Computed values

formula & system & method & mean distance from Li to 4 As neighbours (for the defect's Li, 64-site cell, one k-point) [Å] & net spin moment [μB] \\
\hline
ZB GaAs & lithium substituting for gallium (Li$_{\mathrm{Ga}}$), -2 charge state, T$_d$ symmetry & r2SCAN meta-GGA & 2.413 & 0 \\